Computed values

| crystal | case | method | remark | result |
|---|---|---|---|---|
| Al2O3(1-102) (α phase, clean surface) | Hf atom (bonded to 4 Cl, and to 2 O of the surface) of intact adsorbed HfCl4, θ = 0.82 nm⁻² | HSE06 ΔSCF on r²SCAN+rVV10 geometries | its lab check passed, but had no case like this; its calibration, in a metal, may not carry over; less sure for a transition metal in a compound | binding energy E_b of the hafnium 4f7/2 level with respect to the vacuum level of the surface without adsorbates (calibrated to one measured line) 22.37 eV |
| amorphous Ga-Zn mixed oxide with a molar Ga-to-Zn ratio of 1:5 | O atom (bonded to 3 Zn; 2.77 Å from the defect) at interstitial H (charge -1; as a hydroxyl; nearest metals Zn at 2.5 Å, Zn at 2.5 Å, Zn at 3.3 Å, Zn at 3.4 Å and Zn at 3.6 Å) | LAK on r²SCAN geometries | such values missed their lab check; a learned potential made the glass; it may ionize in a larger cell; metals trap two of the electrons, and in HSE06 such forms are almost never as stable as charge +1 | nuclear quadrupole coupling constant C_Q of ¹⁷O 3.76 MHz |
| fluorinated wz-ZnO(10-10), 11.9 F/nm² | etch step HF(g) → F (on 3 Zn) + H (on 1 O), with the surface's O-Zn parted (HF splitting its H-F bond, starting over Zn and O), A_cell = 1.34 nm² | r²SCAN+rVV10 | the saddle covers only a later part of the step; the surface is metastable, as it has a lower form | zero-point correction to the activation barrier (from the start of the path) 0.01 eV; transition-state ZPVE relative to that of the separated reactants 0.08 eV |
| interstitial C near the interface of SiO2 on Si3N4 | 1.3 Å into the amorphous SiO2 from interface 2, bonded to 1 N + 1 O + 1 Si at charge +2, bonded to 1 O + 2 Si at charge -2, Fermi level at the VBM of amorphous Si3N4, against graphite | r2SCAN | one site in one model; not checked against measurements | E^f (q = -1) 4.55 eV; E^f (q = -2) 7.68 eV |
| dissociation of adsorbed SiH3Cl into adsorbed SiH3 and Cl on Br-covered, Si-terminated tetragonal WSi2(112) (6.4 Br nm⁻²) | slab cell with a surface area of 1.24 nm² | harmonic transition-state theory on rev-vdW-DF2 | this method missed its lab check on clean surfaces' barriers; the surface itself rearranges; the layer has a lower arrangement that the search missed; the layer rearranges into a higher form than its reference, and a lower one may exist | 200 °C forward rate constant, log10(k/s⁻¹) -6.3; 300 °C forward rate constant, log10(k/s⁻¹) -3.2; 400 °C forward rate constant, log10(k/s⁻¹) -1.0 |
| the reaction (CH3)2NNH2* → N(CH3)2* + NH2* on Ir(111) precovered with 1.9 hfac per nm² | 1.61 nm² cell, hfac: hexafluoroacetylacetonate | r²SCAN+rVV10//rev-vdW-DF2 | the same calculation in rev-vdW-DF2 missed its lab check on clean surfaces' barriers; any barrier to entering the layer is left out | TS energy vs. gas-phase reactant -2.15 eV |
| hydroxyl-terminated monoclinic HfO2(-111) with 2.3 terminal and 2.3 bridged OH per nm² | loss peak (mostly the O-H stretch of hydrogen-bonded OH bonded to two Hf) in the infrared difference spectrum (after less before, reacting groups only, field normal to the surface, 20 cm-1 line width) of the step O-H* + TaCl5 → O-TaCl4* + HCl, 1.3 nm² per periodic cell | r²SCAN+rVV10 | not checked against measurements; the product may have lower forms | lost infrared intensity, normalised to one cell and quoted for a single line of matching height 110 km/mol |
| surface reaction CHOH* → CH* + OH* on the Si termination of HfSi(210) indexed with b < c < a | - | harmonic transition-state theory on rev-vdW-DF2 | this method missed its lab check on barriers | 200 °C forward rate constant, log10(k/s⁻¹) 11.3; 300 °C forward rate constant, log10(k/s⁻¹) 11.7; 400 °C forward rate constant, log10(k/s⁻¹) 11.9; log₁₀(k_−1/s⁻¹), reverse step, per site with θ = 1 for each reacting adsorbate, T = 300 °C -2.1 |
| amorphous HfO2 on monolayer WS2 | Hf atom (bonded to 6 O at 1.95 to 2.68 Å; 2.5 Å from the defect's centre; 2.5 Å into the amorphous HfO2 from the interface) at an O vacancy (charge +2; 1.1 Å into the amorphous HfO2 from the interface) in a stack | HSE06 on HSE06+D3(BJ) geometries | one small model of the interface; atoms move off their sites; the defect has rebonded away from its first site | q_IAO(Hf) in the ground state 1.52 e |
| pristine Cu(100) | C atom (bonded to 2 H and 2 C; one of 2 alike) of intact adsorbed Ru(EtCp)2, θ = 0.99 nm⁻² | PBEsol ΔSCF on r²SCAN+rVV10 geometries | not checked against measurements; partly dissociated, with a bond stretched by over 18% | core-level C 1s binding-energy shift (relative to C bonded to 2 H and 2 C in gaseous Ru(EtCp)2, after adding the adsorbate-free surface's work function) -0.73 eV |
| diamond cubic elemental silicon | Se–Zn complex (SeSi–ZnSi), charge +1, spin 1/2, about Cs symmetry, nucleus: Si with 4 Si at 2.35 to 2.37 Å, 2.35 Å from the atom with the most spin, mean of 2 alike | DD-PBE0 on HSE06 geometries | probably depends on the cell's size | Voronoi spin population of the atom 0.033 electrons |
| hexagonal lanthanum sesquioxide | Zr–H complex (Zr_{La}–H_{i}), charge -2, atom: O with 1 Zr at 2.13 Å and 4 La at 2.73 to 2.75 Å, 2.1 Å from the defect | r²SCAN ΔSCF | such values missed their lab check | O 1s core-level shift relative to the same site in the perfect crystal 0.30 eV; O 1s core-level binding energy shift relative to the average over O sites in the perfect crystal 0.04 eV; O 1s BE shift due to initial-state effects, relative to the same lattice site in the pristine bulk 0.25 eV; ΔE_B(O 1s) due to final-state effects (vs. the same site in the pristine host) 0.05 eV |
| amorphous In-Zn mixed oxide with a molar In-to-Zn ratio of 2:1 | O atom (bonded to 2 In and 2 Zn at 1.91 to 2.26 Å), pristine, quenched model 5 | r2SCAN | such values missed their lab check; a learned potential made the glass | nuclear quadrupole coupling constant C_Q of ¹⁷O -1.99 MHz; quadrupolar asymmetry 0.68 |
| H2O adsorbed on Mo(110) with a precoverage of 4.5 N(CH3)2 nm⁻² | slab cell with a surface area of 1.12 nm² | optB88-vdW//rev-vdW-DF2 | the same calculation in rev-vdW-DF2 missed its lab check on clean surfaces; it binds differently on the clean surface | weakening of adsorption relative to the clean surface (positive if weaker) 0.39 eV |
| monoclinic zirconium(IV) oxide | Rh on the Zr site (RhZr), charge 0, spin 1/2, about C1 symmetry, nucleus: Zr with 7 O at 2.06 to 2.28 Å, 3.41 Å from the atom with the most spin | DD-PBE0 on HSE06 geometries | hardly checked against measurements for such a metal; the isotropic part is numerically unsure by about 3 MHz; the isotropic part lacks core polarization | isotropic ⁹¹Zr HFCC -5.83 MHz |
| [ReO3(C2HO4)(H2O)2] dissolved in water | distorted octahedral, singlet, ligand bound by 1 carboxyl O, protonated at carboxyl O; ligand, in any protonation state: oxalate | B3LYP-D4/C-PCM with no outer waters | - | bond distance between the rhenium centre and the carboxyl O donor atom 2.133 Å; Re–O(oxo) bond distance 1.713 Å; minimum Re–O(H2O) bond distance 2.232 Å; greatest rhenium–oxygen bond length to an aqua ligand 2.249 Å |